| formula | symmetry | case | functional | remark | result |
|---|---|---|---|---|---|
| TiPt3Ag2 | P2/m | - | r²SCAN | - | a 4.089 angstrom; length of lattice vector b 3.778 angstrom; c lattice constant 6.448 angstrom; D_calc 14.92 g/cc; mean nearest-neighbor separation 2.739 angstrom; mean Ag–neighbor distance (12 nearest neighbors) 2.831 angstrom |
| ZrPtIn | F-43m | (1 1 0) face, 9.0 Å thick film | r²SCAN | - | specific surface energy 1.50 J m⁻² |
| SnGe7Se8 | Pm | neutral vacancy on the selenium sublattice (VSe) (site 8 of 8), 32 atoms per supercell | rVV10 | - | average outward movement of the atoms coordinating the defect site -0.391 angstrom; largest host-atom relaxation distance 0.443 angstrom |
| Sr3Zn3SiGe2 | R32 | - | PET-OMat-S (machine-learned potential) | - | average volume per atom 25.0 Å^3/atom |
| orthorhombic LaInO3 | Pnma | - | LAK | doubtful: it includes the strain energy of another functional's geometry | enthalpy of formation -2.93 eV/atom |
| FrScSe2 | P6_3/mmc | - | HSE06 | - | a 4.064 angstrom; c lattice constant 16.75 angstrom; D_calc 5.904 g/cc; mean nearest-neighbor separation 2.970 angstrom; shortest interatomic distance 2.758 angstrom |
| Ga3NAsSb | Imm2 | (1 0 0) face, 5.6 Å thick film | HISS | - | ionisation energy 4.85 eV |
| B4C | Cm | Ga substituting for C (site 1 of 3), 1 in 12 | HSE06 | doubtful: it includes the strain energy of another functional's geometry | energy of substitution 4.32 eV |
| TiTaMo4 | Cmmm | (0 1 0) face, 19.1 Å thick film | r²SCAN | - | mean nearest-neighbor separation 2.687 angstrom; vertical distance between the film's topmost and bottommost nuclei 17.33 angstrom; shortest interatomic distance 2.646 angstrom |
| TiNi3Si8 | R-3m | palladium-on-nickel substitution (PdNi) (site 2 of 2), site fraction 1/12 | r2SCAN+rVV10 | - | energy of substitution 0.89 eV |
| fluorite-type PtAl2 | Fm-3m | Cr substituting for Pt, 1 in 8 | r²SCAN | - | a 5.937 angstrom; ⟨dNN⟩ (dopant site, 8-fold coordination) 2.676 angstrom; ΔV/V (per-atom volumes) 1.649 % |
| CeCu2Si2 | I4/mmm | - | MACE-MPA-0 (machine-learned potential) | - | enthalpy of formation -0.57 eV/atom |
| BaCuSF | P4/nmm | (1 0 0) face, 16.1 Å thick film | PBEsol | - | electron affinity 1.74 eV |
| HfZr3O8 | Cm | neutral vacancy on the oxygen sublattice (VO) (site 5 of 8), 36 atoms per supercell | r²SCAN | - | average outward movement of the atoms coordinating the defect site -0.003 angstrom; largest host-atom relaxation distance 0.056 angstrom |
| Zr3O | R-3c | - | vdW-DF-cx | - | density of states N(E) averaged over approximately EF ± 0.2 eV 0.449 states/eV per atom |
| CaRhNiSi2 | I-4m2 | - | TASK | - | density of states N(E) averaged over approximately EF ± 0.4 eV 0.481 states/eV per atom |
| ZrAuCu | I4mm | (1 0 0) face, 8.5 Å thick film | HSE06 | - | electron work function 3.86 eV |
| 211 MAX phase V2AlC | - | copper-on-vanadium substitution (Cu_{V}), site fraction 1/16 | PET-OMat-S (machine-learned potential) | - | energy of substitution 2.62 eV |
| InGa7Te3Se5 | P3m1 | cadmium-on-gallium substitution (CdGa) (site 3 of 7), site fraction 1/21 | r2SCAN+D3(BJ) | - | a 3.924 angstrom; c lattice constant 32.88 angstrom; ⟨dNN⟩ (dopant site, 4-fold coordination) 2.701 angstrom; ΔV/V (per-atom volumes) 0.060 % |
| Co6AlGe | P4/mmm | neutral antisite aluminum on the germanium sublattice (AlGe), pure-element reservoirs, 32-atom supercell | r²SCAN | - | defect formation enthalpy ΔHf -0.81 eV |
| Ba2MgBi2 | Cmc2_1 | (1 0 0) face, 5.0 Å thick film | HSEsol | - | calculated band gap Eg 1.41 eV |
| V2Au | C2/m | (001) surface, 11.8 Å film | GAM | doubtful: it includes the strain energy of another functional's geometry | specific surface energy 1.47 J m⁻² |
| HfZr5In4 | P4/mmm | - | r²SCAN | - | density of states N(E) averaged over approximately EF ± 0.2 eV 0.720 states/eV per atom |
| MnSe2O5 | C2/c | neutral Mn vacancy, 32-atom cell | PBEsol+DMFT | - | largest paramagnetic-state d-shell local moment at long times 4.847 μB; largest instantaneous d-shell magnetic moment 4.862 μB |
| WNi8 | I4/mmm | (0 0 1) face, 5.3 Å thick film | WC | - | density of states N(E) averaged over approximately EF ± 0.2 eV 1.572 states/eV per atom |
| Sc2Pt8As | P4/mmm | neutral vacancy on the platinum sublattice (VPt) (site 3 of 3), 33 atoms per supercell | PBEsol | - | density of states N(E) averaged over approximately EF ± 0.4 eV 0.422 states/eV per atom |
| Pd4Cu3In2 | C2/m | (0 1 0) face, 8.1 Å thick film | optB88-vdW | - | density of states N(E) averaged over approximately EF ± 0.2 eV 0.397 states/eV per atom |
| Ca2Pd4SnGe3 | C222 | aluminum-on-germanium substitution (AlGe) (4-fold site), site fraction 1/9 | r²SCAN | - | energy of substitution -0.64 eV |
| Sn3Ge2Se10 | P-1 | neutral vacancy on the selenium sublattice (VSe) (site 4 of 5), 30 atoms per supercell | rVV10 | - | density of states N(E) averaged over approximately EF ± 0.4 eV 0.330 states/eV per atom |
| TiTaCo2Al4 | Pmm2 | molybdenum-on-tantalum substitution (MoTa), site fraction 1/4 | r²SCAN | - | density of states N(E) averaged over approximately EF ± 0.4 eV 0.460 states/eV per atom |
| BaTiO3 | Amm2 | Cd substituting for Ti, 12.5% Cd | PBEsol | doubtful: the moment doesn't fit the electron count, so bands are partly filled on this k-mesh | total spin moment ms of the cell 0.513 μB; largest on-site spin moment 0.036 μB |
| lime (CaO) | - | antimony-on-calcium substitution (SbCa), site fraction 1/16 | r2SCAN+D3(BJ)-ATM | - | energy of substitution 7.62 eV |